Calculated properties

rev-vdW-DF2 predicts that the reaction 2 Ni(CH2CHCH2)Cp(g) + 101/14 Al(CH3)3(g) → Ni2Al3(s) + 2 Al(CH3)2Cp(g) + 31/14 AlCp(g) + 11/14 H2(g) + 88/7 CH4(g) (remark: this method missed its lab check, putting depositions too far uphill) has a ΔE_rxn (electronic) of -8.26 eV, a ΔrG at 200 °C, pi = 1 bar for every gas of -11.22 eV, a ΔrG at 300 °C, pi = 1 bar for every gas of -11.82 eV and a ΔrG at 400 °C, pi = 1 bar for every gas of -12.39 eV.